Computed values

Q: What does GGA-PBEsol give for Ni₃PdTi₂HfAs₄ [Pm]?
A: The lowest optical phonon at the zone centre (negative if imaginary) is 94.08 cm⁻¹.

Q: What does PET-OMat-S (machine-learned potential) give for RuPu [Pm3̄m] (uniaxial strain ∥ [110]: +1.6%)?
A: The lowest optical phonon at the zone centre (negative if imaginary) is 113.9 cm⁻¹.

Task: estimate the SevenNet-0 (machine-learned potential) result for Rh8Ag [I4/mmm] (remark: doubtful: it relaxed to a cell whose proportions differ from the given one's by over 8%).
Answer: lowest optical phonon at the zone centre (negative if imaginary) -64.73 cm⁻¹

Q: What does PET-OMat-S (machine-learned potential) give for InIr₄Y₂Ge₃ [P4̄m2]?
A: The lowest optical phonon at the zone centre (negative if imaginary) is 39.53 cm⁻¹.

Q: What does PET-MAD-S 1.6 (machine-learned potential) give for Sn₃Ge₃Pb₂ [R3m]?
A: The lowest optical phonon at the zone centre (negative if imaginary) is 26.50 cm⁻¹.

Task: estimate the MACE-MPA-0 (machine-learned potential) result for Au₃PO₄ [P4̄3m].
Answer: lowest optical phonon at the zone centre (negative if imaginary) -87.80 cm⁻¹

Q: What does PET-OMat-S (machine-learned potential) give for Pb2CdSeTe2 [I4/mmm]?
A: The lowest optical phonon at the zone centre (negative if imaginary) is -76.00 cm⁻¹.

Task: estimate the PET-OMat-S (machine-learned potential) result for AlPdSr₂ [R3m].
Answer: lowest optical phonon at the zone centre (negative if imaginary) 73.45 cm⁻¹

Task: estimate the MACE-MPA-0 (machine-learned potential) result for AgScSe₂ [P3m1].
Answer: lowest optical phonon at the zone centre (negative if imaginary) 49.93 cm⁻¹

Task: estimate the SevenNet-l3i5 (machine-learned potential) result for Ni₃Ir₃W₂ [P6̄m2].
Answer: lowest optical phonon at the zone centre (negative if imaginary) 71.84 cm⁻¹

Q: What does MACE-MPA-0 (machine-learned potential) give for Co₃VTa₂ [P6₃/mmc]?
A: The lowest optical phonon at the zone centre (negative if imaginary) is 57.33 cm⁻¹.

Q: What does HSE give for Ga₂Y₆N [Fm3̄m]?
A: The lowest optical phonon at the zone centre (negative if imaginary) is 28.28 cm⁻¹.

Q: What does GGA-PBEsol give for W2AuAl [I4/mmm]?
A: The lowest optical phonon at the zone centre (negative if imaginary) is 75.40 cm⁻¹.

Q: What does PET-OMAD-S (machine-learned potential) give for Pb4MgS5 [I4]?
A: The lowest optical phonon at the zone centre (negative if imaginary) is 41.10 cm⁻¹.

Task: estimate the PET-OMat-S (machine-learned potential) result for PbAl₄Pt [P4/mmm] (remark: doubtful: it relaxed to a cell whose proportions differ from the given one's by over 8%).
Answer: lowest optical phonon at the zone centre (negative if imaginary) 45.86 cm⁻¹

Q: What does GGA-PBEsol give for Fe₂ReSi₃ [Cmmm]?
A: The lowest optical phonon at the zone centre (negative if imaginary) is 116.8 cm⁻¹.

Task: estimate the MACE-MPA-0 (machine-learned potential) result for CuCoNi₄Ru₂ [C222].
Answer: lowest optical phonon at the zone centre (negative if imaginary) 106.3 cm⁻¹

Q: What does SevenNet-l3i5 (machine-learned potential) give for ZnTa₃N [Cmcm]?
A: The lowest optical phonon at the zone centre (negative if imaginary) is 62.23 cm⁻¹.

Task: estimate the vdW-DF2 result for GaInAs₂ [P3m1].
Answer: lowest optical phonon at the zone centre (negative if imaginary) 42.83 cm⁻¹

Task: estimate the SevenNet-l3i5 (machine-learned potential) result for SnZrCa₂O₆ [Pmm2].
Answer: lowest optical phonon at the zone centre (negative if imaginary) -156.8 cm⁻¹

Q: What does MACE-MPA-0 (machine-learned potential) give for PtCoGeSi₃ [R3m]?
A: The lowest optical phonon at the zone centre (negative if imaginary) is 78.50 cm⁻¹.

Task: estimate the rigid-ion Morse (force field) result for Ca₂Ge₃O₈ [C2/m].
Answer: lowest optical phonon at the zone centre (negative if imaginary) 102.2 cm⁻¹

Task: estimate the SevenNet-l3i5+D3(BJ) (machine-learned potential) result for C₁₀H₈N₂O₂Se [P1̄].
Answer: lowest optical phonon at the zone centre (negative if imaginary) 41.43 cm⁻¹

Task: estimate the EAM (force field) result for Al₃CuAg₄ [P2/m].
Answer: lowest optical phonon at the zone centre (negative if imaginary) 50.19 cm⁻¹